First-principles data

monoclinic ZrO₂ (P2₁/c, No. 14), La-on-Zr substitution (La_Zr), charge +1, spin 1, about C1 symmetry, nucleus: Zr with 7 O at 2.01 to 2.35 Å, 2.13 Å from the atom with the most spin
functional: PBEsol on HSE06 geometries
remark: a lower, rearranged state exists; the isotropic part is numerically unsure by about 3 MHz; the isotropic part lacks core polarization
⁹¹Zr Fermi contact term A_iso: 5.22 MHz